First-principles data

* LiScF₄ (P2/c, no. 13): r²SCAN cell volume per atom 11.2 Å³/atom